Simulation summary

At the r2SCAN meta-GGA level, CaPt3Si (I4mm, #107) shows a Fermi-level density of states g(E_F) in the presence of SOC of 0.22 per eV per atom and an E_coh with spin-orbit coupling of 5.41 eV atom⁻¹.
According to r2SCAN meta-GGA, TaNb2B4 (Immm, #71) has a Fermi-level density of states g(E_F) in the presence of SOC of 0.27 per eV per atom and an E_coh with spin-orbit coupling of 7.25 eV atom⁻¹.